Computed values

DFT (LDA) predicts that tetragonal CuAgIn2Se4 (space group I-4) has a volume of 25.1 Å3/atom.
DFT-PBEsol predicts that triclinic Cs2NaLiSiO4 (space group P1) (remark: doubtful: it includes the strain energy of another functional's geometry) has a mixing energy relative to Cs2Li2SiO4 and Cs2Na2SiO4 in the P-1 structure of 17.99 meV atom⁻¹.
MACE-MPA-0 (machine-learned potential) predicts that monoclinic SnGeBiSb3Te8 (space group Pm) has an incompressibility of 37 GPa.
DFT (LDA) predicts that tetragonal Co2NiSi6 (space group I4/mmm) has an electronic density of states near the Fermi level (within about 0.4 eV) of 0.252 states/eV per atom.